Within r2SCAN, substitutional Pd on the Pt site (next to 12 Pt) in intermetallic RhPt4 (R-3m) (1 of 28 replaced) is found to have a density of electronic states g(E) within roughly 0.4 eV on either side of the Fermi level of 1.497 states/eV per atom.
Within PBEsol, RbSnInCl6 (P312) (remark: doubtful) is found to have a harmonic average of the effective mass of holes over crystal directions of 6.649 m0.
A film, in (110) orientation, of intermetallic La3Ag2Zn (roughly 11 Å in thickness, a {110} face of the cubic parent, outermost lanthanum substituted with yttrium) was studied in r2SCAN, where its E_vac − EF equals 3.32 eV.
Within r²SCAN+SOC, Ti substituting for Zr in Hf2Zr2Al3 (P6/mmm) (1 in 12) is found to have a density of electronic states g(E) within roughly 0.4 eV on either side of the Fermi level of 0.527 states/eV per atom.